PET-MAD-S 1.6 (machine-learned potential) predicts that V3Cu2 (space group I4/mmm) (at 3 GPa) has a lowest zone-centre optic mode frequency (negative when imaginary) of 150.2 cm^-1.